Calculated properties

Hf₅Co₄Zn (space group No. 123)
functional: MACE-MPA-0 (machine-learned potential)
shear modulus (Hill average): 49.98 GPa
Young's modulus (Hill average): 133.6 GPa
elastic constant C11: 195.9 GPa
elastic constant C12: 107.5 GPa
elastic constant C13: 105.9 GPa
elastic constant C33: 196.5 GPa

BaSrScTiO6 (space group F-43m)
functional: MACE-MPA-0 (machine-learned potential)
shear modulus (Hill average): 66.91 GPa
Young's modulus (Hill average): 173.6 GPa
highest zone-centre vibration of the computed cell: 706.4 cm⁻¹
Poisson's ratio (Hill average): 0.297
longitudinal speed of sound in a polycrystal: 6.766 km/s
transverse speed of sound in a polycrystal: 3.632 km/s

Ba₅Sr₂Au₂ (space group No. 164)
functional: MACE-MPA-0 (machine-learned potential)
shear modulus (Hill average): 4.83 GPa
Young's modulus (Hill average): 12.43 GPa
elastic constant C11: 15.85 GPa
elastic constant C12: 5.66 GPa
elastic constant C13: 6.39 GPa
elastic constant C33: 18.66 GPa

MgCd₃Hg₃S₇ (space group No. 8)
functional: PBEsol
shear modulus (Hill average): 16.80 GPa
Young's modulus (Hill average): 46.12 GPa
Poisson's ratio (Hill average): 0.372

stannite CuZn2InS4 (space group I-42m)
functional: r2SCAN
shear modulus (Hill average): 31.52 GPa
Young's modulus (Hill average): 83.15 GPa
elastic constant C11: 101.0 GPa
elastic constant C12: 63.60 GPa
elastic constant C13: 64.40 GPa
elastic constant C33: 102.5 GPa

NbCrPt14 (space group P-1)
functional: MACE-MPA-0 (machine-learned potential)
shear modulus (Hill average): 74.29 GPa
Young's modulus (Hill average): 202.7 GPa
highest zone-centre vibration of the computed cell: 178.1 cm⁻¹
energy of mixing from NbPt7 and CrPt7 in the C2/m structure: 1.197 meV/atom
Poisson's ratio (Hill average): 0.364
longitudinal speed of sound in a polycrystal: 4.264 km/s

ScMnRh₂ (space group No. 225)
functional: SevenNet-l3i5 (machine-learned potential)
shear modulus (Hill average): 37.59 GPa
Young's modulus (Hill average): 103.9 GPa
elastic constant C11: 172.5 GPa
elastic constant C12: 134.6 GPa
elastic constant C44: 59.29 GPa
Poisson's ratio (Hill average): 0.382

BaGaAlSeS3 (space group Aem2)
functional: PET-OMAD-S+D3(BJ) (machine-learned potential)
shear modulus (Hill average): 18.68 GPa
Young's modulus (Hill average): 47.89 GPa
highest zone-centre vibration of the computed cell: 459.1 cm⁻¹
energy of mixing from BaGaAlS4 and BaGaAlSe4 in the P4/nbm structure: 4.249 meV/atom
Poisson's ratio (Hill average): 0.282
longitudinal speed of sound in a polycrystal: 3.942 km/s

Ca3Hg2As3P (space group Cm)
functional: PET-OMAD-S (machine-learned potential)
shear modulus (Hill average): 28.73 GPa
Young's modulus (Hill average): 72.62 GPa
highest zone-centre vibration of the computed cell: 226.1 cm⁻¹
energy of mixing from Ca3Hg2As4 and Ca3Hg2P4 in the C2/m structure: 8.439 meV/atom
Poisson's ratio (Hill average): 0.264
longitudinal speed of sound in a polycrystal: 3.761 km/s

W₂IrRh (space group No. 139)
functional: PET-OMat-S (machine-learned potential)
shear modulus (Hill average): 162.0 GPa
Young's modulus (Hill average): 413.7 GPa
elastic constant C11: 430.4 GPa
elastic constant C12: 276.5 GPa
elastic constant C13: 214.8 GPa
elastic constant C33: 508.4 GPa

Fe11Si (space group Cmmm)
functional: MACE-MPA-0 (machine-learned potential)
shear modulus (Hill average): 92.19 GPa
Young's modulus (Hill average): 239.4 GPa
Poisson's ratio (Hill average): 0.298
longitudinal speed of sound in a polycrystal: 6.496 km/s
transverse speed of sound in a polycrystal: 3.483 km/s
elastic Debye temperature: 510.1 K

Al₅N₄P (space group No. 44)
functional: PET-OMat-S (machine-learned potential)
shear modulus (Hill average): 97.16 GPa
Young's modulus (Hill average): 241.3 GPa
highest zone-centre vibration of the computed cell: 729.7 cm⁻¹
Poisson's ratio (Hill average): 0.242
Vickers hardness (empirical estimate): 14.67 GPa
longitudinal speed of sound in a polycrystal: 9.690 km/s